{"compound": "isolated slab with 12 metal-atom layers built from bulk P21/c Hf0.5Zr0.5O2 in the (011) orientation", "system": "Hf and Zr in alternate planes, bare", "method": "LDA on r2SCAN+rVV10 geometries", "remark": "not checked against measurements", "E_surf (mean of both faces) [J m-2]": 1.76, "E − E(bulk monoclinic P21/c) [meV per cation]": 344.1, "absolute difference in E_vac between the top and bottom surfaces [eV]": 0.03}
{"compound": "(301)-oriented copper dialuminide surface", "space_group": "I4/mcm", "system": "outer planes as cut: Al/Al/Cu/Al at depths of 0.0/0.1/0.5/0.9 Å, axes: 6.0 × 6.0 × 4.9 Å", "method": "rev-vdW-DF2", "remark": "not checked against measurements", "E_surf (at mid-range chemical potentials) [J m-2]": 1.38, "E_surf (Al-poor limit) [J m-2]": 1.39, "E_surf (Al-rich limit) [J m-2]": 1.37}
{"compound": "a free-standing (110) film of 6 cation layers cut from tetragonal (P42/nmc) ZrO2", "system": "indexed on a 3.6 × 3.6 × 5.2 Å cell, with 2 NH3 taken up on each face per 26 Å² cell", "method": "r2SCAN on r2SCAN+rVV10 geometries", "remark": "not checked against measurements; it may have no barrier to the lower form; only metastable", "E_surf (mean of both faces, relative to the crystal and free NH3 at 0 K) [J m-2]": 0.89, "E − E_ref (ref.: bulk monoclinic P21/c with isolated NH3 at 0 K) [meV per cation]": 325.5, "integral adsorption energy per NH3, starting from the uncovered film (negative for exothermic uptake) [eV]": -0.810}
{"compound": "a free-standing (010) film of 6 cation layers cut from polar orthorhombic (Pca21) HfO2", "system": "polar axis c, with 1 HF taken up on each face per 26 Å² cell", "method": "one-shot HSE06 on r2SCAN+rVV10 orbitals and geometries", "remark": "not checked against measurements", "E_surf (mean of both faces, relative to the crystal and free HF at 0 K) [J m-2]": 0.53, "E − E_ref (ref.: bulk monoclinic P21/c with isolated HF at 0 K) [meV per cation]": 215.7, "relative energy of the parent bulk polymorph, referenced to bulk monoclinic P21/c [meV per cation]": 71.9, "integral adsorption energy per HF, starting from the uncovered film (negative for exothermic uptake) [eV]": -2.314}
{"compound": "4-cation-layer unsupported (101) slab of anatase TiO2 (space group I41/amd)", "system": "2×1 cell, with 1 × (O replaced by 2 F) on each face per 39 Å² cell", "method": "r2SCAN on r2SCAN+rVV10 geometries", "remark": "not checked against measurements", "E_surf (mean of both faces, relative to the crystal and free HF and H2O at 0 K) [J m-2]": 0.05, "oxygen-to-fluorine substitution energy of the bare film per O replaced by 2 F (reactant HF, byproduct H2O, negative if favorable) [eV]": -1.494, "absolute difference in E_vac between the top and bottom surfaces [eV]": 0.00}
{"compound": "free-standing rutile (P42/mnm) SnO2(110) slab with 4 cation layers", "system": "at -2% biaxial strain, bare", "method": "LDA on r2SCAN+rVV10 geometries", "remark": "not checked against measurements", "E_surf (mean of both faces, relative to the equally strained crystal) [J m-2]": 1.34, "energy relative to the bulk rutile (P42/mnm) phase without strain [meV per cation]": 462.4, "energy of the equally strained crystal that it was cut from relative to the bulk rutile (P42/mnm) phase without strain [meV per cation]": 31.6, "absolute difference in E_vac between the top and bottom surfaces [eV]": 0.01}
{"compound": "(111)-oriented scandium trialuminide surface", "system": "L12 structure, unreconstructed", "method": "GGA-PBEsol", "remark": "not checked against measurements", "E_surf [J m-2]": 1.43}
{"compound": "molybdenum disilicide", "system": "(5 4 -3)-oriented surface, C11b structure, unreconstructed, vicinal to (110)", "method": "r2SCAN+rVV10 on rescaled PBEsol geometries", "remark": "not checked against measurements", "E_surf [J m-2]": 2.73}
{"compound": "unsupported 6-cation-layer slab model of the (11-20) surface of α-Ga2O3 (corundum, R-3c)", "system": "indexed on a 5.0 × 5.0 × 13.4 Å cell, with 2 HF taken up on each face per 39 Å² cell", "method": "one-shot HSE06 on r2SCAN+rVV10 orbitals and geometries", "remark": "not checked against measurements", "E_surf (mean of both faces, relative to the crystal and free HF at 0 K) [J m-2]": -0.04, "energy relative to the bulk β (C2/m) phase and free HF at 0 K [meV per cation]": 64.5, "energy of the crystal that it was cut from relative to the bulk β (C2/m) phase [meV per cation]": 72.4, "integral adsorption energy per HF, starting from the uncovered film (negative for exothermic uptake) [eV]": -1.765}
{"compound": "(0001)-cut slab of B4 (wurtzite, P63mc) GaN with 3 cationic layers and vacuum on both sides", "system": "2×2 cell, with 3 × (F⁻ added on the positive face and H⁺ added on the negative face) per 35 Å² cell", "method": "PBEsol on r2SCAN+rVV10 geometries", "remark": "not checked against measurements", "E_surf (mean of both faces, relative to the crystal and free HF at 0 K) [J m-2]": 0.16, "energy relative to bulk wurtzite (P63mc) and isolated HF at 0 K [meV per cation]": 59.1}
{"compound": "(001)-oriented rhodium silicide surface", "space_group": "Pnma", "system": "outer planes as cut: Rh/Si/Si/Rh at depths of 0.0/0.9/1.7/2.6 Å, axes: 5.6 × 3.1 × 6.4 Å", "method": "r2SCAN+rVV10//rev-vdW-DF2", "remark": "not checked against measurements", "E_surf [J m-2]": 2.99}
{"compound": "isolated slab of 9 cation layers cleaved from bulk Fm-3m fluorite CeO2 parallel to (110)", "system": "bare", "method": "one-shot HSE06 on r2SCAN+rVV10 orbitals and geometries", "remark": "not checked against measurements", "E_surf (mean of both faces) [J m-2]": 1.17, "energy relative to the bulk cubic (fluorite, Fm-3m) phase [meV per cation]": 336.9}
{"compound": "(210)-oriented Mo3Al surface", "space_group": "Pm-3n", "system": "outer planes as cut: Mo/AlMo4/Mo/Al at depths of 0.0/0.6/1.1/1.7 Å", "method": "optB88-vdW//rev-vdW-DF2", "remark": "not checked against measurements", "E_surf (at mid-range chemical potentials) [J m-2]": 3.06}
{"compound": "(110)-oriented tungsten disilicide surface", "space_group": "I4/mmm", "system": "axes: 3.2 × 3.2 × 7.9 Å", "method": "optB88-vdW//rev-vdW-DF2", "remark": "not checked against measurements", "E_surf [J m-2]": 2.35}
{"compound": "Co", "space_group": "P63/mmc", "system": "(01-14) surface, unreconstructed, vicinal to (0001)", "method": "GGA-PBEsol", "remark": "not checked against measurements", "E_surf [J m-2]": 2.95, "observed": "Co (Fm-3m): mean surface energy 2.282 J/m² (high temperature, near melting point)"}
{"compound": "(011)-oriented dinickel silicide surface", "space_group": "Pnma", "system": "outer planes as cut: Ni2/Si2/Si2/Ni2 at depths of 0.0/0.2/1.1/1.2 Å, axes: 5.0 × 3.7 × 7.0 Å", "method": "optB88-vdW//rev-vdW-DF2", "remark": "not checked against measurements", "E_surf (at mid-range chemical potentials) [J m-2]": 2.08}